Within DFT-HSE06, As substituting for Te (site 1 of 4) in TiMoTe4 (space group P-3m1) (1 in 24) (remark: doubtful: it includes the strain energy of another functional's geometry) is found to have a substitution energy E_sub of 0.8 eV. Within DFT-HSE06, P_C in Hf4TiC2N3 (space group Immm) (1/6 substitution) (remark: doubtful: it includes the strain energy of another functional's geometry) is found to have a substitution energy E_sub of 1.8 eV. Within DFT-HSE06, Ga_Sb in NiAs-type cobalt monoantimonide (1/16 substitution) is found to have a substitution energy E_sub of 0.5 eV. B_N (site 2 of 3) in Nb5WC3N3 (space group P3m1) (1/12 substitution) was studied in mBEEF (remark: doubtful: it includes the strain energy of another functional's geometry), where its substitution energy E_sub equals 2.3 eV.